DFT results

Task: estimate the r2SCAN result for orthorhombic LaLuS3 in Pnma.
Answer: wave-like tunneling fraction of the lattice thermal conductivity at 300 K calculated with r2SCAN 11 %, κL,max/κL,min at 300 K (r2SCAN, BTE) 1.43, lowest directional κL at 300 K (r2SCAN, phonon BTE) 1.61 W m-1 K-1, r2SCAN average phonon linewidth-to-frequency ratio at 300 K 2.5 %, LTC in the direction of easiest heat flow at 300 K from the phonon Boltzmann equation at the r2SCAN level 2.31 W m-1 K-1 and Λ50 at 300 K (phonon BTE, r2SCAN) 29.3 nm

Q: What does r2SCAN give for rhombohedral CuIn2S3Cl in R-3m?
A: The wave-like tunneling fraction of the lattice thermal conductivity at 300 K calculated with r2SCAN is 6 %, the κL,max/κL,min at 300 K (r2SCAN, BTE) is 1.55, the lowest directional κL at 300 K (r2SCAN, phonon BTE) is 2.28 W m-1 K-1, the r2SCAN average phonon linewidth-to-frequency ratio at 300 K is 3.9 %, the LTC in the direction of easiest heat flow at 300 K from the phonon Boltzmann equation at the r2SCAN level is 3.54 W m-1 K-1 and the Λ50 at 300 K (phonon BTE, r2SCAN) is 92.3 nm.